Calculated properties

* tetragonal C2In2Mn3Re3 [P-4m2, No. 115], biaxially strained by -4.5% in the (001) plane, cell otherwise fixed: PBEsol (remark: not the ground state) electronic DOS in a window of about ±0.2 eV centered on the Fermi energy 0.856 states/eV per atom, spin polarization P close to the Fermi level -0.09 %, maximum site-projected spin moment 1.525 μ_B, strain energy 110.7 meV atom⁻¹, average in-plane stress (tensile positive) -33.84 GPa
* tetragonal Al3Te4Y [I422, No. 97]: r2SCAN+rVV10 electronic DOS in a window of about ±0.2 eV centered on the Fermi energy 0.568 states/eV per atom
* rhombohedral copper indium oxide [R3m, No. 160], pressure: 1.5 GPa: r2SCAN electronic DOS in a window of about ±0.2 eV centered on the Fermi energy 0.363 states/eV per atom, average electron speed at the Fermi level 1.869 10⁵ m/s
* orthorhombic CoFeMnNi [Pmmm, No. 47], +1% strain applied along the [100] axis: revTPSS electronic DOS in a window of about ±0.2 eV centered on the Fermi energy 1.239 states/eV per atom, average electron speed at the Fermi level 2.754 10⁵ m/s, spin polarization P close to the Fermi level 30.01 %, maximum site-projected spin moment 1.860 μ_B